{"formula": "RhCoNb", "sg": "Ima2", "xc": "r²SCAN", "mean atomic volume [A^3/atom]": 14}